clean Mo(110) surface, Al atom (bonded to C, and to 3 Mo of the surface) of intact adsorbed AlHMe2, coverage 0.89 per nm² / RPBE ΔSCF on r2SCAN+rVV10 geometries (remark: its lab check passed, but had no case like this; partly dissociated, with a bond stretched by over 18%; its calibration, in a metal, may not carry over; at best metastable, as a reacted form is lower) / binding energy of the Al 2p3/2 photoemission line (zero at the Fermi level, calibrated using one measured line): 72.64 eV
free-standing HfO2(111) (rhombohedral R3 parent phase, thickness of 8 cation layers), indexed on a 5.1 × 5.1 × 5.1 Å cell, bare, faces named by its polarization as cut / r2SCAN+rVV10 (remark: not checked against measurements; the film left that phase as it relaxed, and what it became depends on the search) / half the slab's total excess 2D stress along the 7.13 Å lattice vector (tensile positive): 0.88 N/m / surface excess stress per side of the slab, at right angles to the 7.13 Å cell axis (negative if compressive): -4.57 N/m / abs. excess shear stress (per face, along the 7.13 Å cell axis): 0.24 N/m
atomic Cl adsorbed on Si-terminated IrSi(011) (axes b < a < c) precovered with 7.6 Cl per nm², 1.57 nm² cell / rev-vdW-DF2 (remark: the layer rearranges into a higher form than its reference, and a lower one may exist) / adsorbate net charge from Bader charge analysis: -0.70 e / ΔWF on adsorption: 0.01 eV / harmonic ν_max of the adsorbate: 342 cm-1
MgO, iron interstitial migration, path: the lowest for long-range travel, charge 0 / HSE06 (remark: a rival form or path lies close; the supercell may bias an open shell's anisotropy; not checked against measurements) / strain derivative of the migration barrier for biaxial strain in the (001) plane (tensile positive), minimum over orientations: -57 meV/% / strain derivative of the migration barrier for biaxial strain in the (001) plane (tensile positive), maximum over orientations: 52 meV/% / smallest signed change in migration barrier per unit tensile strain over all orientations, uniaxial stress along [110]: -59 meV/% / (∂Em/∂ε)_max over orientations, uniaxial stress along [110], tension positive: 35 meV/%
α-cristobalite SiO2(101) with 4.9 single silanols per nm², reaction O-Mn(EtCp)* + H2O + H2O → O-Mn(OH)* + EtCpH + H2O (co-reactant's ligand exchange; following O-H* + Mn(EtCp)2 → O-Mn(EtCp)* + EtCpH; the grafted Mn is bonded to one O and one OH of the surface), 1.63 nm² cell / r2SCAN+rVV10 / ZPE correction to the activation barrier, relative to the adsorbed state: -0.12 eV / zero-point energy correction to the transition-state energy relative to the separated reactants: 0.07 eV / zero-point correction to the co-adsorption energy of both molecules before reaction: 0.19 eV / ZPE contribution to the overall reaction energy, with reactants and products both at infinite separation: 0.06 eV
Ge (Fd-3m, cubic), Na interstitial at the Lomer dislocation, Burgers vector 1/2⟨110⟩, line along ⟨110⟩, glide plane (001), core structure: 5/7 ring, one defect per 16.1 Å of line / r2SCAN (remark: this method missed its lab check in Si; the clean dislocation would itself be charged; the crystal between the cell's cores is strongly sheared) / dislocation binding energy of the defect with charge +1, positive if attractive: 1.31 eV
CH2C(O)CHC(CH)O* + O* -> CHC(O)CHC(CH)O* + OH* on Ir (100) / rev-vdW-DF2 / C–H distance in the transition state, breaking bond: 1.52 angstrom / H···O distance in the TS geometry (bond making): 1.18 angstrom / ν_imag of the transition state (magnitude, slab frozen): 1294 cm-1 / net charge on the adsorbate at the saddle point (Bader partitioning): -1.61 e / ZPVE correction to the forward barrier height: -0.17 eV
reaction 5 Ti(C6H6)2(g) + 3/2 Si3H8(g) → Ti5Si3(s) + 10 C6H6(g) + 3 H2(g) + 3/2 SiH4(g) / RPBE//rev-vdW-DF2 (remark: this method missed its lab check, putting depositions too far uphill) / electronic energy of reaction: -8.58 eV / thermodynamic driving force as ΔG of reaction at 200 °C, each gas at 1 bar: -13.19 eV / thermodynamic driving force as ΔG of reaction at 300 °C, each gas at 1 bar: -14.13 eV / thermodynamic driving force as ΔG of reaction at 400 °C, each gas at 1 bar: -15.07 eV
HfZrO4 (Pc, monoclinic), aluminum–lanthanum complex (Al_{Zr}–La_{Zr}), polar orthorhombic phase, Hf and Zr in alternate (001) planes, charge -1, spin 1/2, about C1 symmetry, nucleus: O with 2 Zr at 2.06 to 2.15 Å and 1 Hf at 2.13 Å, 2.65 Å from the atom with the most spin / DD-PBE0 on HSE06 geometries (remark: this charge is never the stable one) / ¹⁷O isotropic hyperfine coupling constant: -5.43 MHz / axial component of the ¹⁷O hyperfine tensor, (A∥ − A_iso)/2: -5.66 MHz / ¹⁷O NQCC: 1.62 MHz / net spin within the atom's Voronoi cell: 0.032 electrons
model 3 of the SiO2/Si(001) interface, Si dangling bond (backed by three Si, a centre of the Pb family) with added O near the interface, 0.9 Å into the Si from interface 1 / HISS (remark: one site in one model; one charge is only metastable; a lower structure may be missing; the passivant also bonds to other atoms; includes a wider rearrangement of the stack; its rebonding leaves an atom further out short of a bond; the same calculation in HSE06 missed its lab check) / ε(0/-1) − E_VBM, Si: 1.51 eV
VN (P-6m2, hexagonal), beryllium interstitial migration / RPBE on r2SCAN geometries (remark: not checked against measurements) / Em (3D): 4.74 eV / formation energy of the highest transition state for Be migration, referenced to bulk Be: 6.66 eV
one N atom on free-standing monolayer H-phase WS2 with the closest cross-face pair of S vacancies / RPBE-D3(0) on r2SCAN+rVV10 geometries (remark: r2SCAN+rVV10 missed the one such barrier measured; bonds of the sheet break open; partly strain, at r2SCAN+rVV10's lattice constant) / relative energy ΔE at the permeation TS (vs. free atom): -5.82 eV / relative energy at the transition state for passing through the sheet (reference ½ N2): -0.79 eV / saddle-point energy for passage through the sheet, relative to the pristine-sheet adatom: -4.58 eV
ZnInGaO4 (R3m, rhombohedral), barium on the indium site, ordered model, charge -1, no free-carrier scattering, 1e20 defects/cm³, averaged over directions / PBEsol (partly with r2SCAN force constants) + T-matrix and Boltzmann transport (remark: the same calculation in r2SCAN missed its lab check on dopants that give free carriers; the defect's scattering is probably a little low; the real, disordered material conducts heat much less well) / κ_lat at 300 K with the defect modeled as a pure force-constant perturbation: 19.2 W m-1 K-1
GaN, boron–cadmium complex (B_{Ga}–Cd_{Ga}), charge -1, C1 symmetry, local vibrational mode: the 6th highest of 7, in a phonon gap / r2SCAN / KE(defect B)/KE(mode): 0.28 / fraction of the mode's kinetic energy on one N atom 1.69 Å from the defect B atom: 0.14 / fraction of the mode's kinetic energy on one N atom 1.65 Å from the defect B atom: 0.14 / fraction of the mode's kinetic energy on one N atom 1.71 Å from the defect B atom: 0.14 / fraction of the mode's kinetic energy on one N atom 1.57 Å from the defect B atom: 0.09 / inclination to the c axis of the motion of the boron atom in the defect: 34 degrees
amorphous In-Ga-Zn-O (In:Ga:Zn = 1:3:6), O atom (of a hydroxyl; neighbours In at 2.10 Å (which has 5 O), Zn at 2.26 Å (5 O), In at 2.28 Å (5 O); H at 0.990 Å; 0.99 Å from the defect) at an O vacancy holding two H (charge +2; as one H on metal and a hydroxyl; the missing O was bonded to 3 In and 1 Zn; nearest metals In at 2.2 Å, In at 2.4 Å, Zn at 2.5 Å, In at 3.1 Å and In at 3.2 Å) / r2SCAN ΔSCF (remark: a learned potential made the glass; without the cell's charged background, about 0.2 eV higher per unit of positive charge) / O 1s core-level shift (CLS) from the mean O binding energy in the pristine film: 1.13 eV
first transition state in the aqueous oxidation of the Si-Ge bond of Si(OH)2-Ge on an edge of a ten-atom cage cut from silicon and capped with H, as on a (100) face, with Si elsewhere (a cluster model of SiGe) by peracetic acid, 3 further explicit waters, etchant at 1 mol/L, multistep oxidation; at this point: Si-O forms and H transfer / ωB97M-V/SMD//B3LYP-D4 / Wiberg index of the scissile Si–Ge bond to the leaving group: 0.81 / IAO atomic charge at the Si centre: 1.20 e / intrinsic atomic orbital (IAO) charge of the departing germanium: -0.22 e / WBI of the forming Si–O bond: 0.23